Simulation summary

Compound  Space group  Method  Remark  E_form [eV per atom]
CaLaAgCu  F-43m, no. 216  r2SCAN meta-GGA  -  -0.2
Hf5Zn  P-62m, no. 189  rVV10  doubtful: it includes the strain energy of another functional's geometry  0.0
CaSnPb3S5  Imm2, no. 44  HSE06 hybrid DFT  -  -0.9
Pb2ZnO2Cl2  C2/m, no. 12  DFT-LDA  -  -1.4
K2NaTiOF5  I4mm, no. 107  GGA-PBEsol  -  -3.1
Ni4InSb  C2/m, no. 12  DFT-LDA  -  0.0
Y6InBiC2  Fm-3m  MACE-MPA-0 (machine-learned potential)  -  -0.6
Y3InAg2  P-3m1, no. 164  DFT-LDA  -  -0.4
CuSc3As2Te2  P-4m2, no. 115  HSE06 hybrid DFT  -  -1.0
NaKS  P4/nmm  r²SCAN+D3(BJ)  doubtful: it includes the strain energy of another functional's geometry  -1.1
InGa2Al3Sb6  P3m1, no. 156  DFT-LDA  doubtful: it includes the strain energy of another functional's geometry  -0.1
Cu8Se3O  F-43m, no. 216  GGA-PBEsol  -  0.2